Computed values

Ta2TiMoSi4 (Pmm2) | LDA | D(E) averaged from about 0.2 eV below to about 0.2 eV above EF 0.422 states/eV per atom
CrH3 (Pm-3m) | HSE06 | D(E) averaged from about 0.2 eV below to about 0.2 eV above EF 0.086 states/eV per atom | spin polarization P close to the Fermi level -47.81 % | largest atomic spin magnetic moment 2.989 μ_B
BiSeCl (P21/m) | MACE-MPA-0+D3(BJ) (machine-learned potential) | cell volume per atom 30 Å3/atom
ordered Cs0.5K0.5TlSe2 (No. 97), I422 atomic arrangement with 33% mixed pairs | r²SCAN | formation energy from the elements -0.8 eV per atom